DFT results

Compound, Symmetry, System, Theory, Remark, Surface energy per unit area [J/m^2]
tetragonal CrNbRuTa, #99, "(110) surface plane, film 10.9 angstroms in thickness", hybrid DFT (HSE06), doubtful: it includes the strain energy of another functional's geometry, 3.23
tetragonal Al5LaY4, #123, "(101) surface plane, film 10.6 angstroms in thickness", r2SCAN+SOC, doubtful: it includes the strain energy of another functional's geometry, 1.36
orthorhombic Ca2GaIr2, #71, "(100) surface plane, film 4.0 angstroms in thickness", DFT-PBEsol, -, 1.25
tetragonal Ag2AlY3, #123, "(110) surface plane, film 10.1 angstroms in thickness", SOGGA, doubtful: it includes the strain energy of another functional's geometry, 1.25
orthorhombic AlGa2N3, #20, "(110) surface plane, film 4.2 angstroms in thickness", r2SCAN+D3(BJ)-ATM+SOC, doubtful: it includes the strain energy of another functional's geometry, 3.81
Nb2WMo, P4/mmm, "(110) surface, 4.5 Å film", hybrid DFT (HSE06), doubtful: it includes the strain energy of another functional's geometry, 3.03
hexagonal BaCuSb, #194, "(11-20) surface plane, film 4.5 angstroms in thickness", r2SCAN+D3(BJ), -, 0.79
orthorhombic GaLa2Ni2, #65, "(100) surface plane, film 7.9 angstroms in thickness", hybrid DFT (HSE06), doubtful: it includes the strain energy of another functional's geometry, 1.07
hexagonal AsFe3, #194, "(0001) surface plane, film 6.3 angstroms in thickness", hybrid DFT (HSE06), doubtful: it includes the strain energy of another functional's geometry, 1.08
tetragonal GaInTi2, #123, "(110) surface plane, film 4.1 angstroms in thickness", DFT (r2SCAN), -, 1.53
cubic LaO6OsRb2, #225, "(110) surface plane, film 9.0 angstroms in thickness", DFT-PBEsol, -, 0.79
tetragonal uranium dibismuthide, #129, "(100) surface plane, film 4.4 angstroms in thickness", PBEsol+SOC, "not the ground state; doubtful: the cells may differ in a second way, such as a distortion that only some of them made, so their differences needn't come from the stated change", 0.86
MnNi3, R-3m, "(0001) surface, 16.2 Å film", PET-OMat-S (machine-learned potential), -, 2.01
tetragonal CdPb2SnTe4, #99, "(110) surface plane, film 9.5 angstroms in thickness", DFT (LDA), doubtful: it includes the strain energy of another functional's geometry, 0.30
tetragonal MoTa4, #87, "(100) surface plane, film 14.6 angstroms in thickness", DFT-PBEsol, -, 3.09
hexagonal IrN3Sr3, #176, "(0001) surface plane, film 13.1 angstroms in thickness", hybrid DFT (HSE06), doubtful: it includes the strain energy of another functional's geometry, 0.72
orthorhombic Ti3W, #63, "(001) surface plane, film 8.8 angstroms in thickness", PET-OMat-S (machine-learned potential), -, 1.69
rhombohedral Co5NiRh2, #160, "(11-20) surface plane, film 3.8 angstroms in thickness", SevenNet-0 (machine-learned potential), -, 2.42
cubic AuSbSr2, #225, "(110) surface plane, film 8.2 angstroms in thickness", DFT (r2SCAN), -, 0.57
YCuAs2, I4/mmm, "(100) surface, 9.6 Å film", HISS, doubtful: it includes the strain energy of another functional's geometry, 1.35
TiMnRhCo, F-43m, "(110) surface, 8.4 Å film", AM05, doubtful, 2.43
NiAs-type titanium monoselenide, #194, "(11-20) surface plane, film 10.1 angstroms in thickness", r2SCAN+SOC, doubtful: it includes the strain energy of another functional's geometry, 0.96
rhombohedral Ba2SeTe, #166, "(11-20) surface plane, film 4.8 angstroms in thickness", hybrid DFT (HSE06), -, 0.45
orthorhombic GeLa3S2, #71, "(001) surface plane, film 6.3 angstroms in thickness", DFT (LDA), doubtful: it includes the strain energy of another functional's geometry, 1.06
Rh5Ge3, Pbam, "(100) surface, 13.5 Å film", optPBE-vdW, doubtful: it includes the strain energy of another functional's geometry, 1.53
MgB2C2, Pnnm, "(001) surface, 5.5 Å film", PET-MAD-S 1.6 (machine-learned potential), -, 2.67
orthorhombic Hf2MoPtSi2, #31, "(010) surface plane, film 13.4 angstroms in thickness", PET-MAD-S 1.6 (machine-learned potential), -, 2.84
cubic CoFeTaTi, #216, "(110) surface plane, film 8.4 angstroms in thickness", EAM (force field), -, 2.01
orthorhombic Fe3Ni2Pt, #65, "(100) surface plane, film 3.6 angstroms in thickness", EAM (force field), -, 2.17
monoclinic AlAu8, #12, "(100) surface plane, film 17.6 angstroms in thickness", DFT-PBEsol, -, 1.19
TiNi8, I4/mmm, "(100) surface, 14.9 Å film", DFT (r2SCAN), -, 2.63
monoclinic Bi2Ge2Se5, #8, "(010) surface plane, film 5.7 angstroms in thickness", hybrid DFT (HSE06), doubtful: it includes the strain energy of another functional's geometry, 0.05